Calculated properties

tetragonal WPtSr₂O₆ [I4/m, No. 87] by PBE => formation energy -2.14 eV/atom